formula, symmetry, system, functional, remark, result
polar orthorhombic Hf0.5Zr0.5O2 (space group 29) with cation-site Sr at 6.25% and compensating O vacancies on 3.12% of the O sublattice, -, "(111) film at +2% biaxial strain, one quasi-random Hf15Zr15Sr2O62 cell, single domain, axis 1 the long one and 3 along the polarization as counted from fluorite", DFT-PBEsol, "not checked against measurements; the polar phase is strongly distorted; the atoms moved further after the cell was relaxed, which leaves some stress", elastic tensor component C11 255 GPa; elastic tensor component C22 336 GPa; elastic tensor component C33 345 GPa; elastic tensor component C23 105 GPa; elastic tensor component C13 78 GPa; elastic tensor component C12 93 GPa
dissociative attachment of an electron to the isolated 1:1 pyridine adduct of SnCl4 to give the SnCl4⁻ anion and free pyridine, -, py: pyridine, r²SCAN-D4//ωB97X-D3(BJ), not checked against measurements, thermochemical threshold E_th(0 K) -1.88 eV
Al(CH3)3 on Cl-capped Si(111) (one Cl per top Si), -, "coverage 0.87 per nm², intact", RPBE-D3//r²SCAN+rVV10, "not checked against measurements; at best metastable, as a reacted form is lower in r2SCAN+rVV10", E_ads (vs. ½ Al2Me6) 0.07 eV
hydroxylated m-ZrO2(-111) surface (4.5 bridging OH/nm²), -, "reaction O-H* + HfCp2Cl2 → O-Hf(C5H5)Cl2* + CpH (HfCp2Cl2 = dichlorobis(cyclopentadienyl)hafnium), 1.33 nm² cell, gas at 10 Pa", transition-state theory on r²SCAN+rVV10, this method missed its lab check on sticking probabilities; a higher saddle may lie on the way; a lower path may exist; includes a rearrangement of the surface; other bonds change too; with estimated vibrations, "log10(net TOF / s⁻¹) at 150 °C, without competing reactions -0.7; log10(net TOF / s⁻¹) at 250 °C, without competing reactions 1.6; log10(net TOF / s⁻¹) at 350 °C, without competing reactions 1.5; log10(net TOF / s⁻¹) at 450 °C, without competing reactions 1.0"
the reaction C6H6* → cyclo[CCHCHCHCHCH]* + H* on Rh(211), -, -, rev-vdW-DF2, -, "TS C···H distance (bond cleavage) 1.58 Å; magnitude of the TS imaginary frequency with the slab atoms held fixed 815 1/cm; q_ads(TS), net Bader charge -0.26 e; ΔZPE‡ (forward) -0.20 eV"
β-Si3N4, -, "substitutional Rh on the Si site, net spin 2 μB at charge -1 and 3 μB at charge -2", DFT-HSE06, -, mass-weighted displacement ΔQ between charge states -1 and -2 1.88 amu^½ Å; largest single-atom relaxation between charge states -1 and -2 0.18 Å
amorphous SiO2 with 4.1 OH per 100 Å² of surface, -, "reaction Ru(tmm)(CO)3 → Ru(tmm)(CO)2* + CO (Ru(tmm)(CO)3 = tricarbonyl(trimethylenemethane)ruthenium) at a full inhibitor layer of (tert-butyl)(dimethylamino)dimethylsilane (bound by SiMe2(tBu)(NMe2) + H* → SiC6H15* + C2H7N; 2.1 per nm²), 1.45 nm² cell", r²SCAN+rVV10, "not checked against measurements; from a constrained structure, not a true saddle; one patch of a glass that a learned potential made; the slab has a lower form", "transition-state level, with the zero of energy at the separated reactants 1.57 eV; E_a from the adsorbed state 2.23 eV; shift of the transition-state energy by the inhibitor, inhibited less uninhibited surface, each at its best site 0.54 eV"
"Fe–Hf pair (neutral atoms, isolated)", -, "lowest electronic state found, spin-unrestricted", scalar-relativistic r²SCAN, -, difference between the numbers of majority- and minority-spin electrons at 0.35 Å 4; difference between the numbers of majority- and minority-spin electrons at 0.4 Å 4; difference between the numbers of majority- and minority-spin electrons at 0.45 Å 2; difference between the numbers of majority- and minority-spin electrons at 0.5 Å 2; difference between the numbers of majority- and minority-spin electrons at 0.6 Å 2; difference between the numbers of majority- and minority-spin electrons at 0.7 Å 2
an isolated pair of neutral Y and In atoms, -, "lowest electronic state found, relative to the separate atoms", scalar-relativistic LDA, not checked against measurements, two-body interaction energy at 0.7 Å separation 951.9 eV; two-body interaction energy at 0.8 Å separation 569.1 eV; two-body interaction energy at 0.9 Å separation 347.7 eV; two-body interaction energy at 1 Å separation 220.6 eV; two-body interaction energy at 1.1 Å separation 144.7 eV; two-body interaction energy at 1.2 Å separation 97.02 eV
GaInZnO4, No. 160, "substitutional Bi on the Zn site, in the growth that favours it most, with chemical potentials relative to the elements of 0 eV for Bi and -1.15 eV for Zn", r²SCAN with HSE06 band edges, not checked against measurements, energy of formation for net charge +2 with the electron chemical potential at the VBM -2.54 eV; energy of formation for net charge +1 with the electron chemical potential at the VBM -1.44 eV; formation energy (E_F = E_g/2) 0.07 eV
elementary step COOH* + * → CO2* + H* on tetragonal MoSi2(112) with Si termination, -, -, r²SCAN+rVV10//rev-vdW-DF2, the same calculation in rev-vdW-DF2 missed its lab check, "intrinsic activation energy of the surface step, from the adsorbed reactant 0.22 eV"
Al(C2H5)3 adsorbed on Al-terminated RuAl(100) precovered with 4.7 C2H5 per nm², -, 1.07 nm² cell, optB88-vdW//rev-vdW-DF2, the same calculation in rev-vdW-DF2 missed its lab check on clean surfaces, adsorption energy (negative values indicate binding) -0.93 eV
F_O in the TiN(001)/m-HfO2(010)/TiN(001) stack, -, "2.1 Å from the electrode's outer plane at interface 1, at a site bonded to 3 Hf + 1 Ti, 9.4×10¹³ per cm²", DFT-r2SCAN, one site in one model; includes another atom's leaving its site; includes a wider rearrangement of the stack; only its sign was checked against measurements, electron barrier shift (positive for an increase in effective work function) -0.21 eV
polar orthorhombic Hf0.5Zr0.5O2 (space group 29) with cation-site Mg at 3.12% and compensating O vacancies on 1.56% of the O sublattice, -, "(001) film at +2% biaxial strain, one quasi-random Zr16Hf15MgO63 cell, uniform polarization reversal with the polar and spacer layers swapping roles", r²SCAN+rVV10, not checked against measurements, energy difference between the reversed and initial states at fixed dopant positions 10.7 meV per formula unit; P_s = ΔP/2 along the c axis 43.0 μC cm⁻²
substitutional P on the Ni site of the Σ9(221)[1-10] symmetric tilt grain boundary in CsCl-type NiAl, -, 4.06 solute atoms per nm², DFT-r2SCAN, a lower structure may exist, "minimum P–Ni separation 2.24 Å; minimum P–Al separation 2.49 Å; phosphorus solute charge by Bader partitioning -1.51 e; Δδ_n (normal expansion, relative to clean GB) 0.13 Å"
the reaction CH3Cl* → CH3* + Cl* on Co(0001), -, -, harmonic transition-state theory on r²SCAN+rVV10//rev-vdW-DF2, the same calculation in rev-vdW-DF2 missed its lab check on barriers, "log10 of the rate constant of the forward reaction in s⁻¹ at 200 °C 11.0; log10 of the rate constant of the forward reaction in s⁻¹ at 300 °C 11.5; log10 of the rate constant of the forward reaction in s⁻¹ at 400 °C 11.9; log10 of the reverse rate constant in s⁻¹ at 300 °C, per site at unit coverages -5.3; log10 of the reactive sticking coefficient at 300 °C 0.0"